Computed values

pristine p(2×2)-reconstructed Si(100) with buckled dimers, Cl atom (bonded to Si of the surface; one of 2 alike) of reacted ZrCl4 (split into Cl2Zr (on Si) and 2 × Cl (on Si)), surface concentration Γ = 0.85 nm⁻²
functional: PBEsol ΔSCF on r²SCAN+rVV10 geometries
remark: not checked against measurements; other products may be lower
E$_{B}$(Cl 2p3/2) − E$_{B}$(Cl 2p3/2, Cl bonded to Zr in ZrCl$_{4}$ gas): -2.16 eV

SnO2 (P42/mnm) with Nb on 4.17% of the Sn sites (1.1×10²¹ cm⁻³), periodic array of neutral dopants, at the undoped r2SCAN lattice, no spin-orbit coupling
functional: LAK on r²SCAN geometries
remark: the same calculation in HSE06 missed its lab check; dopant states pin the Fermi level, so the carrier count is an estimate
conductivity effective mass along c (pristine host, rigid-band model, same electron density): 0.248 m_e
basal-plane (⊥ c) electron conductivity mass of the pristine host under equivalent rigid-band n-type doping: 0.299 m_e

low-density amorphous InGaZnO$_{4}$ (5.53 g/cm³), Ga atom (neighbours O at 1.80, 1.81 and 1.82 Å; nearest metal Zn at 2.96 Å; 1.92 Å from the defect) at an O vacancy (charge +1; the missing O was bonded to 2 In, 1 Ga and 1 Zn; nearest metals Zn at 1.7 Å, Ga at 1.9 Å, In at 2.3 Å, In at 2.7 Å and Zn at 3.8 Å)
functional: LAK on r²SCAN geometries
remark: a learned potential made the glass; this form is never the stable one in HSE06
s-orbital spin population in the atom's PAW sphere: 0.007 electrons
p-projected spin density integrated over the atomic PAW sphere: 0.028 electrons
l = 2 spin population in the atom's PAW augmentation sphere: 0.014 electrons

(Mg + Ta)-doped rutile TiO$_{2}$ (12-f.u. cell, Ti sites substituted with 2 Mg and 4 Ta), lowest arrangement found, stress-free, space group Cmmm, the ideal rutile cell's axes a ≤ b
functional: DFT-LDA
remark: not checked against measurements
a: 4.613 Å
b-axis lattice constant: 4.613 Å
cell length c: 2.993 Å
formula-unit volume: 31.85 Å^3
largest cell-angle deviation Δθ$_{max}$ from 90°: 0.1 °

C (Fd-3m), Sb on C's site, neutral, 1 unpaired electron, 1e20 defects/cm³
functional: PBEsol (partly with r²SCAN force constants) + T-matrix and Boltzmann transport
remark: the same calculation in r2SCAN missed its lab check; leaves out scattering by the defect's spin or reorientation; rough, as its electronic state depends on the k-points; the force constants are rough; sensitive to a small gap between the defect's levels
lattice contribution to thermal conductivity at 300 K including boundary scattering with L$_{b}$ = 20 nm: 62.2 W/m-K
lattice contribution to thermal conductivity at 300 K including boundary scattering with L$_{b}$ = 100 nm: 161 W/m-K
lattice contribution to thermal conductivity at 300 K including boundary scattering with L$_{b}$ = 1000 nm: 279 W/m-K

Mo(C$_{6}$H$_{6}$)$_{2}$ adsorbed on the (110) facet of Mo$_{3}$Si with Si as the terminating layer
functional: detailed balance with unit sticking on rev-vdW-DF2
remark: this method missed its lab check on binding energies
log10(k$_{d}$/s⁻¹) for desorption at 200 °C: 6.7
log10(k$_{d}$/s⁻¹) for desorption at 300 °C: 8.3
log10(k$_{d}$/s⁻¹) for desorption at 400 °C: 9.4

free-standing θ-Al$_{2}$O$_{3}$(100) slab (C2/m) with 6 cation layers, indexing cell 11.8 × 2.9 × 5.6 Å, surface cell 2×1, H$_{2}$O coverage per face: 3 per 33 Å²
functional: r²SCAN+rVV10
remark: not checked against measurements
layer-averaged bond length for cation layer 1 (layer 1 outermost, both faces averaged): 1.861 Å
layer-averaged bond length for cation layer 2 (layer 1 outermost, both faces averaged): 1.850 Å
layer-averaged bond length for cation layer 3 (layer 1 outermost, both faces averaged): 1.850 Å

gas-phase reaction Ti(MeCp)(NH2)3 → Ti(MeCp)(NH2)2 + NH2
functional: ωB97M(2)//PBE0-D3(BJ)
remark: not checked against measurements
bond dissociation energy at 298 K (as an enthalpy): 323.4 kJ/mol

orthorhombic titanium monosilicide (Pnma), isolated 0.33 nm thick (100) slab, 4 atomic planes, both surfaces ending in Ti 0.86 Å above the adjacent Si plane as cut
functional: PBEsol on rescaled r²SCAN geometries
N(E$_{F}$): 0.489 states/(eV atom)

CaMgSi$_{2}$O$_{6}$ (amorphous), reaction Mg-O + H2O → Mg-OH + H-O of one molecule with one Mg-O bond, at one 2.02 Å bond picked for a low transition state and for a low product, with the attacked Mg bonded to 5 O, and the leaving O to 1 Si, 1 Mg and 1 Ca at angles of 88° and 118° to the bond
functional: rev-vdW-DF2 on r²SCAN+rVV10 geometries
remark: not checked against measurements; a learned potential made the glass; other bonds change too; the search is unsure in glasses with a metal; includes a lasting rearrangement of the glass
initial-state energy (molecule next to the bond) referenced to the free gas and the bare glass: -1.19 eV

AbA BcB-stacked MoSe$_{2}$ bilayer at 0° twist, at 0.5 GPa vertical pressure, sites listed from the bottom up, capitals for anions
functional: r²SCAN+rVV10
remark: not checked against measurements
transferred electron density Δn (bottom layer → top layer): 1.71 ×10¹² cm⁻²

decomposition of adsorbed CHNH$_{2}$ to adsorbed NH$_{2}$ and adsorbed CH on Co/Si-terminated CoSi$_{2}$(110)
functional: rev-vdW-DF2
remark: not checked against measurements
ΔE$_{rxn}$ (species adsorbed separately): -0.76 eV

bare RuAl(110) following nitrogen adsorption, 1.0 × 10¹⁴ cm⁻² N added, reaction 1/2 N2(g) → N(surface), 1.00 nm² surface cell
functional: RPBE//r²SCAN+rVV10
remark: r2SCAN+rVV10 missed its lab check; r2SCAN+rVV10's magnetism here may be an artefact
average reaction energy from zero to this coverage: -0.41 eV

a-In–Ga–Zn–O with cation ratio In:Ga:Zn = 3:1:1, In atom (bonded to 6 O; 4.00 Å from the defect) at an O vacancy (charge 0; the missing O was bonded to 3 In and 1 Ga; nearest metals In at 2.1 Å, In at 2.1 Å, Ga at 2.2 Å, In at 2.4 Å and In at 2.6 Å)
functional: LAK on r²SCAN geometries
remark: such values missed their lab check, which had only other elements; a learned potential made the glass; it may ionize in a larger cell
¹¹⁵In nuclear quadrupole coupling constant (C_Q): 254 MHz

Ir(c-C(CHCH$_{3}$)CHCHCHCH)* → Ir* + c-C(CHCH$_{3}$)CHCHCHCH* on Ir(211)
functional: r²SCAN+rVV10//rev-vdW-DF2
remark: the same calculation in rev-vdW-DF2 missed its lab check; the saddle has no imaginary mode on a rigid slab
activation energy (E$_{a}$) relative to the adsorbed reactant state: 1.04 eV

polar orthorhombic (Pca21) HfO$_{2}$ with Ti on 25% of the cation sites, stress-free, Hf$_{24}$Ti$_{8}$O$_{64}$ SQS supercell, one configuration
functional: DFT-LDA
remark: not checked against measurements
isotropic aggregate bulk modulus, (K$_{V}$ + K$_{R}$)/2: 215 GPa
arithmetic mean of the Voigt and Reuss shear moduli: 112 GPa